First-principles data

Formula & Space group & Functional & Result \\
\hline
Zr6NbAu5 & Cmmm & DFT (r2SCAN) & states at Fermi level with spin-orbit coupling 0.91 per eV per atom \\
Pd$_5$Au$_7$ & C2/m & DFT (r2SCAN) & states at Fermi level with spin-orbit coupling 0.37 per eV per atom \\
Sr$_6$Bi$_2$PSe & P2$_1$/c & r2SCAN+rVV10 & states at Fermi level with spin-orbit coupling 0.28 per eV per atom \\
LaOs$_2$Al$_2$B & P4/mmm & DFT (r2SCAN) & states at Fermi level with spin-orbit coupling 0.32 per eV per atom; cohesive energy with spin-orbit coupling 6.04 eV/atom \\
V3W3Ge2 & R32 & DFT (r2SCAN) & states at Fermi level with spin-orbit coupling 0.40 per eV per atom \\
Ta$_2$V$_3$B$_2$ & C2/m & DFT (r2SCAN) & states at Fermi level with spin-orbit coupling 0.66 per eV per atom; cohesive energy with spin-orbit coupling 6.44 eV/atom \\
Mg3ZrAu4 & P4/mmm & DFT (r2SCAN) & states at Fermi level with spin-orbit coupling 0.39 per eV per atom \\
Au2Sb & C2/m & DFT (r2SCAN) & states at Fermi level with spin-orbit coupling 0.37 per eV per atom \\
Nb$_3$Rh$_3$Pt$_2$ & Pmmm & DFT (r2SCAN) & states at Fermi level with spin-orbit coupling 0.58 per eV per atom; cohesive energy with spin-orbit coupling 6.25 eV/atom \\
ScNiSb & P6$_3$/mmc & DFT (r2SCAN) & states at Fermi level with spin-orbit coupling 0.54 per eV per atom \\
Sc2HfGa9 & P4/mmm & DFT (r2SCAN) & states at Fermi level with spin-orbit coupling 0.36 per eV per atom \\
Zr3Pd2PtAl3 & P-62m & DFT (r2SCAN) & states at Fermi level with spin-orbit coupling 0.30 per eV per atom \\
LaYSbAs & R3m & r2SCAN+rVV10 & states at Fermi level with spin-orbit coupling 0.11 per eV per atom \\
Y$_4$GeBi$_2$ & I$\bar{4}$2d & r2SCAN+rVV10 & states at Fermi level with spin-orbit coupling 0.36 per eV per atom \\
Ti$_2$PdPtZn$_4$ & P$\bar{4}$m2 & DFT (r2SCAN) & states at Fermi level with spin-orbit coupling 0.44 per eV per atom \\
YMg$_3$Pt$_2$ & Pmc2$_1$ & DFT (r2SCAN) & states at Fermi level with spin-orbit coupling 0.42 per eV per atom; cohesive energy with spin-orbit coupling 4.10 eV/atom \\
HfFeAl$_5$ & P4/mmm & DFT (r2SCAN) & states at Fermi level with spin-orbit coupling 0.42 per eV per atom; cohesive energy with spin-orbit coupling 4.42 eV/atom \\
Mn$_2$IrBr$_8$ & C2/m & r2SCAN+U+rVV10 & states at Fermi level with spin-orbit coupling 0.19 per eV per atom \\
Hf8MoPt2 & C2/m & DFT (r2SCAN) & states at Fermi level with spin-orbit coupling 0.58 per eV per atom \\
Sr4Pd3Pt & Pmm2 & DFT (r2SCAN) & states at Fermi level with spin-orbit coupling 0.23 per eV per atom \\
ZrGeSb & P4/nmm & DFT (r2SCAN) & states at Fermi level with spin-orbit coupling 0.32 per eV per atom \\
SrAcCu$_2$F$_8$ & I$\bar{4}$ & DFT (r2SCAN) & states at Fermi level with spin-orbit coupling 0.85 per eV per atom \\
Mg$_2$FePt$_9$ & P4/mmm & DFT (r2SCAN) & states at Fermi level with spin-orbit coupling 0.81 per eV per atom; cohesive energy with spin-orbit coupling 5.02 eV/atom \\
Sc$_3$Hf$_3$MnSb$_2$ & P$\bar{6}$2m & DFT (r2SCAN) & states at Fermi level with spin-orbit coupling 0.85 per eV per atom \\